DFT results

Compound	Symmetry	Theory	ΔEf [eV atom⁻¹]	experimental value
CdSiO₃	Cm	DFT-PBEsol	-1.94	CdSiO3 (phase not stated): formation enthalpy = -1189 kJ/mol, or -2.465 eV/atom (298 K)
PbCaZrTiO6	F-43m	DFT-PBEsol	-2.84	-
GaInTe₂	P3m1	DFT (LDA)	-0.28	-
HCrO₂	Cmcm	DFT (LDA)	-1.85	Cr2O3(H2O) (phase not stated): formation enthalpy = -358 kcal/mol (298 K)